Calculated properties

Calculations on Ba2RhPt3Ga4 (P-4m2) with DFT (r2SCAN) yield a hyperbolic bandwidth of 0.00 eV and a mean imaginary dielectric constant ε₂ due to interband transitions at wavelengths of 800 to 2500 nm of 46.
Calculations on triclinic intermetallic AgGa5Al2 (No. 1) with DFT (r2SCAN) yield a Ga–Ga nearest-neighbor distance of 2.66 Å, a dNN(Ga–Al) of 2.68 Å, a dNN(Ag–Al) of 2.73 Å and a dNN(Ag–Ga) of 2.74 Å.
Calculations on monoclinic C10H13N3O3 (No. 4) with r2SCAN+rVV10 yield a valence-band hole effective mass at an angle of 24° to a of 3.1 m_0, an effective hole mass mh parallel to [101] of 11 m_0 and a hole effective mass along [010] of 22 m_0.
Calculations on monoclinic Ba3Sc2(PO4)4 (No. 14) with DFT (r2SCAN) yield a convex hull distance ΔE_hull of 0.0 meV per atom, a cohesive energy of 6.09 eV atom⁻¹ and a density of 4.11 g/cm3.
Calculations on KMnCl2F (P4/mmm) with hybrid DFT (HSE06) yield a calculated Eg^dir of 5.64 eV.
With DFT (r2SCAN), we obtain for CeAc2UN4 (P2/m) a volume of 17.7 Å3/atom.
Calculations on orthorhombic silver bismuth gallium sulfide Ag2BiGaS4 (No. 31) with hybrid DFT (HSE06) yield a calculated band gap of 1.91 eV.
With DFT (r2SCAN), we obtain for orthorhombic intermetallic PdAu8Sn2 (No. 71) a Pd 4d contribution to N(EF) in states per eV per Pd atom of 0.34, an Au 5d contribution to N(EF) in states per eV per Au atom of 0.11, a Sn 5s contribution to N(EF) in states per eV per Sn atom of 0.10 and a Sn 5p contribution to N(EF) in states per eV per Sn atom of 0.48.
With r2SCAN+rVV10 shifted to the HSE06 gap, we obtain for tetragonal FrSeH (No. 87) a photon energy at which the direct absorption coefficient reaches 1 μm⁻¹ of 3.81 eV, a calculated optical absorption onset relative to Eg of 0.09 eV, a photon energy at which the direct absorption coefficient reaches 10 μm⁻¹ of 4.33 eV, a direct absorption coefficient at 589 nm of 0.00 per μm and an ideal PCE at 0.5 μm absorber thickness (direct transitions only) of 0.3 %.
Calculations on orthorhombic Sb6O13 (No. 44) with r2SCAN shifted to the HSE06 gap yield a photon energy at which the direct absorption coefficient reaches 1 μm⁻¹ of 4.09 eV, a calculated optical absorption onset relative to Eg of 0.87 eV, a photon energy at which the direct absorption coefficient reaches 10 μm⁻¹ of 4.91 eV, a direct absorption coefficient at 589 nm of 0.00 per μm and an ideal PCE at 0.5 μm absorber thickness (direct transitions only) of 0.1 %.
Calculations on monoclinic ordered Cs0.5K0.5FeI4 (No. 12) with r2SCAN+U+rVV10 shifted to the HSE06 gap yield a n(589 nm) at 23° from c of 2.24, a refractive index along the b axis at 589 nm of 2.26 and a refractive index n at 13° from [100] (λ = 589 nm) of 2.31.
With DFT (r2SCAN), we obtain for orthorhombic intermetallic PaSc2Fe2 (No. 71) a bare conduction-electron plasma energy Ep of 3.16 eV, a minimum unscreened plasma energy over polarizations of 1.48 eV, a lowest plasmon excitation energy of 16.16 eV, a solar energy absorption of an opaque layer of 41 %, a visible light transmission (VLT) through a 10 nm film of 15 % and a hyperbolic bandwidth of 0.00 eV.